compound  symmetry  method  Fermi energy range ΔE_F between the two doping limits [eV]
KLaS4  P4/nbm  derived from HSE06, and from the study of doping limits (r²SCAN+rVV10, against HSE06's band edges)  1.56